Calculated properties

bare tungsten(110), inhibitor layer of (dimethylamino)dimethyl(3,3,3-trifluoropropyl)silane (bound by SiMe2(C2H4CF3)(NMe2) → SiC6H13NF3* + CH3*), supercell area of 1.48 nm² / rev-vdW-DF2//r2SCAN+rVV10 (remark: r2SCAN+rVV10 missed its lab check on layers' densities and losses; this form may be reached only by further steps) / saturation uptake per unit area, until sites run out or further molecules gain over 0.7 eV less than the first 1.3 molecules per nm²
low-cristobalite SiO₂(101) carrying 4.9 surface-bound Cl per nm², reaction RuO4 → RuO4 (which only trades O with the surface, and is left with no bond to it), surface cell area 1.63 nm², p = 10 Pa / transition-state theory on optB88-vdW//r2SCAN+rVV10 (remark: r2SCAN+rVV10 missed its lab check on sticking probabilities; a product has no bond to the surface, and might desorb; other bonds change too; with estimated vibrations) / lg(r_net / s⁻¹) per site, competing pathways excluded, T = 150 °C -28.1 / lg(r_net / s⁻¹) per site, competing pathways excluded, T = 250 °C -22.7 / lg(r_net / s⁻¹) per site, competing pathways excluded, T = 350 °C -19.0 / lg(r_net / s⁻¹) per site, competing pathways excluded, T = 450 °C -16.3
Ru(cymene)(chd)-dosed a-Ta₂O₅, 4.7 OH/nm², i.e. O-H* + Ru(cymene)(chd) → O-Ru(cymene)(chd·H)*, reaction Ru(cymene)(chd·H)* + H2 → Ru(chd·H)(H2)* + cymene (with the co-reactant's H-H bond parted), surface cell area 1.27 nm², p = 10 Pa / transition-state theory on ωB97M-V//r2SCAN+rVV10 (remark: not checked against measurements; a lower path may exist; an approximate top, which may be no true saddle; an unconfirmed saddle; one patch of a glass that a learned potential made; the slab has a lower form; with estimated vibrations) / lg(r_net / s⁻¹) per site, competing pathways excluded, T = 150 °C -11.8 / lg(r_net / s⁻¹) per site, competing pathways excluded, T = 250 °C -8.9 / lg(r_net / s⁻¹) per site, competing pathways excluded, T = 350 °C -7.0 / lg(r_net / s⁻¹) per site, competing pathways excluded, T = 450 °C -5.5
bare amorphous Al2O3, tricarbonyl(trimethylenemethane)ruthenium adsorbed, 1.11 nm² cell, gas at 10 Pa / transition-state theory on optB88-vdW//r2SCAN+rVV10 (remark: not checked against measurements; one patch of a glass that a learned potential made; the adsorbed molecule has a nearly broken bond) / log10 of the equilibrium fractional coverage by the intact molecule at 250 °C, ignoring reactions -1.2
bare (100) face of TiN, Mo(CO)6 adsorbed on a full inhibitor layer of aniline (bound by aniline → C6H6N* + ½ H2; 4.5 per nm²), supercell area of 1.78 nm² / rev-vdW-DF2//r2SCAN+rVV10 (remark: not checked against measurements) / adsorption energy of the intact molecule, negative when bound -0.24 eV
amorphous MoO3 with 4.1 OH per nm² (a model of molybdenum's native oxide), carrying the product of MoOCl4 → MoOCl3* + Cl*, H2 adsorbed, surface cell area 1.46 nm², p = 10 Pa / transition-state theory on HSE06-D3(BJ)//r2SCAN+rVV10 (remark: not checked against measurements; one patch of a glass that a learned potential made; the precursor's own reaction is doubtful) / log10 of the equilibrium fractional coverage by the intact molecule at 250 °C, ignoring reactions -6.6
amorphous HfO₂ at 6.7 OH·nm⁻² bearing the O-MoH(C₅H₅)₂* species left when Cp2MoH2 reacts with O-H* and gives off H₂, H2 adsorbed, surface cell area 1.19 nm², p = 10 Pa / transition-state theory on HSE06-D3(BJ)//r2SCAN+rVV10 (remark: not checked against measurements; one patch of a glass that a learned potential made; the reference surface relaxed to a lower form) / log10 of the equilibrium fractional coverage by the intact molecule at 250 °C, ignoring reactions -7.6
(0001) facet of hexagonal La₂O₃ bearing 10.0 hydroxyl (OH) groups per square nanometer, reaction [C4H9S]* + MoO2Cl2 → Cl* + [C4H9S]MoO2Cl at a full inhibitor layer of butanethiol (bound by BuSH + OH* → C4H9S* + H2O; 5.8 per nm²), less one molecule per cell,, surface cell area 1.20 nm², p = 10 Pa / transition-state theory on optB88-vdW//r2SCAN+rVV10 (remark: not checked against measurements; from a constrained structure, not a true saddle; other bonds change too; the products lie above the transition state; the slab has a lower form; the surface has many forms, and lower ones may exist; with estimated vibrations) / lg(r_net / s⁻¹) per site, competing pathways excluded, T = 250 °C 3.0 / lg(r_net / s⁻¹) per site, competing pathways excluded, T = 400 °C 2.1 / lg(r_net / s⁻¹) per site, competing pathways excluded, T = 550 °C 1.5
bare Cu(111), reaction Ru(EtCp)(dmpd) → Ru(dmpd)* + EtCp* (Ru(EtCp)(dmpd) = (2,4-dimethylpentadienyl)(ethylcyclopentadienyl)ruthenium) at a full inhibitor layer of aniline (bound by aniline → C6H6N* + ½ H2; 5.4 per nm²), 1.48 nm² cell / rev-vdW-DF2//r2SCAN+rVV10 (remark: not checked against measurements; a surface atom is drawn up, over an unknown barrier; from a constrained structure, not a true saddle) / transition-state level, with the zero of energy at the separated reactants 2.82 eV / reaction barrier from the adsorbed state 3.27 eV / shift of the transition-state energy by the inhibitor, inhibited less uninhibited surface, each at its best site 2.31 eV
bare ruthenium(0001), dicobalt hexacarbonyl tert-butylacetylene adsorbed on a full inhibitor layer of butanethiol (bound by BuSH → C4H9S* + ½ H2; 5.7 per nm²), less one molecule per cell,, surface cell area 1.57 nm², p = 10 Pa / transition-state theory on rev-vdW-DF2//r2SCAN+rVV10 (remark: not checked against measurements; with estimated vibrations) / log10 of the equilibrium fractional coverage by the intact molecule at 250 °C, ignoring reactions -9.5
amorphous TiO₂ with 4.1 OH/nm², reaction Ru(acac)2(CO)2 → RuC12H14O6* (in which its C bonds to the surface's O; Ru(acac)2(CO)2 = bis(acetylacetonato)dicarbonylruthenium), supercell area of 1.46 nm² / r2SCAN+rVV10 (remark: this method missed its lab check on barriers; one patch of a glass that a learned potential made) / transition-state level, with the zero of energy at the separated reactants -0.17 eV
amorphous Si₃N₄, surface groups: 4.3 NH₂/nm² + 4.3 NH/nm², reaction [C6H5O]* + MoCl5 → Cl* + [C6H5O]MoCl4 at a full inhibitor layer of phenol (bound by phenol → C6H5O* + H*; 1.7 per nm²), less one molecule per cell,, supercell area of 1.16 nm² / optB88-vdW//r2SCAN+rVV10 (remark: not checked against measurements; from a constrained structure, not a true saddle; its edge-sharing tetrahedra may be unusually reactive; its electronic state is in doubt; one patch of a glass that a learned potential made; the slab has a lower form) / reaction barrier from the adsorbed state 2.29 eV
disordered RuO2 layer on Ru(0001), with 3.8 OH per nm² (a model of ruthenium's native oxide), reaction hexyne → C6H10* (in which the surface's O-H bond parts; hexyne = 3-hexyne), 1.57 nm² cell / optB88-vdW//r2SCAN+rVV10 (remark: not checked against measurements; its electronic state is in doubt; one patch of a glass that a learned potential made) / reaction energy to the adsorbed products, relative to the separated reactants -3.16 eV
hydroxylated m-ZrO₂(1̄11) surface (4.5 bridging OH/nm²), reaction Mo(cht)(CO)3 → Mo(cht)(CO)2* + CO (Mo(cht)(CO)3 = tricarbonyl(cycloheptatriene)molybdenum), surface cell area 1.33 nm², p = 10 Pa / transition-state theory on ωB97M-V//r2SCAN+rVV10 (remark: r2SCAN+rVV10 missed its lab check on sticking probabilities; a lower, reacted state exists; includes a rearrangement of the surface; the saddle may be that of another motion; with estimated vibrations) / lg(r_net / s⁻¹) per site, competing pathways excluded, T = 150 °C -11.8 / lg(r_net / s⁻¹) per site, competing pathways excluded, T = 250 °C -10.0 / lg(r_net / s⁻¹) per site, competing pathways excluded, T = 350 °C -8.7 / lg(r_net / s⁻¹) per site, competing pathways excluded, T = 450 °C -7.7
Si(100)(2×1) saturated with one OH/H pair per dimer (all OH on one side of the row), (cyclopentadienyl)tris(dimethylamido)hafnium adsorbed, supercell area of 1.18 nm² / rev-vdW-DF2//r2SCAN+rVV10 (remark: not checked against measurements) / adsorption energy of the intact molecule, negative when bound -0.88 eV
θ-TaN(0001), with a full layer of NH in the places of the next N, MoF6 adsorbed, 0.89 nm² cell / rev-vdW-DF2//r2SCAN+rVV10 (remark: not checked against measurements; includes a rearrangement of the surface; its electronic state is in doubt) / adsorption energy of the intact molecule, negative when bound -0.98 eV